First-principles data

- Nb4AsP3 [Cm], neutral As-on-P antisite (site 5 of 6), 32-atom cell: DFT (r2SCAN) mean outward shift of the defect site's first shell of neighbours 0.042 Å, largest shift of a host atom 0.044 Å
- Na3BS3 [C2/c], neutral B vacancy, 28-atom simulation cell: DFT (r2SCAN) mean outward shift of the defect site's first shell of neighbours -0.217 Å, largest shift of a host atom 1.480 Å
- Cu2Te [Cmcm], neutral Cu vacancy (10-fold site), 36-atom cell: r2SCAN+D3(BJ) mean outward shift of the defect site's first shell of neighbours 0.039 Å, largest shift of a host atom 0.350 Å
- Ga6AuY [P4/mmm], neutral Y antisite on the Ga site (next to 5 Ga), 32-atom simulation cell: DFT (r2SCAN) mean outward shift of the defect site's first shell of neighbours 0.036 Å, largest shift of a host atom 0.962 Å
- TiCo4Pt [F-43m], neutral Co vacancy, 24-atom cell: DFT (r2SCAN) (remark: doubtful) mean outward shift of the defect site's first shell of neighbours -0.108 Å, largest shift of a host atom 0.124 Å
- Al3Ga2PdMg3 [P31m], neutral Ga vacancy, 27-atom simulation cell: DFT (r2SCAN) mean outward shift of the defect site's first shell of neighbours -0.027 Å, largest shift of a host atom 0.094 Å
- AlZn2Rh3 [Cmmm], neutral Zn vacancy (site 3 of 3), 36-atom simulation cell: DFT (r2SCAN) mean outward shift of the defect site's first shell of neighbours -0.036 Å, largest shift of a host atom 0.046 Å
- LaAcCs2S4 [P2/m], neutral Cs vacancy (site 1 of 2), 32-atom simulation cell: DFT (r2SCAN) mean outward shift of the defect site's first shell of neighbours 0.058 Å, largest shift of a host atom 0.150 Å
- MnCo3Se4 [P-43m], neutral Mn-on-Co antisite, 32-atom cell: DFT (r2SCAN) mean outward shift of the defect site's first shell of neighbours 0.095 Å, largest shift of a host atom 0.133 Å
- Ta2AgAl3 [P63/mmc], neutral Ag vacancy, 36-atom cell: DFT (r2SCAN) mean outward shift of the defect site's first shell of neighbours -0.210 Å, largest shift of a host atom 0.232 Å
- Ga7P3As4 [Imm2], neutral As vacancy (site 2 of 4), 28-atom cell: DFT (r2SCAN) mean outward shift of the defect site's first shell of neighbours -0.187 Å, largest shift of a host atom 0.904 Å
- Pd4MgCa2Sb3 [P-4m2], neutral Ca antisite on the Sb site (5-fold site), 30-atom simulation cell: DFT (r2SCAN) mean outward shift of the defect site's first shell of neighbours 0.243 Å, largest shift of a host atom 0.374 Å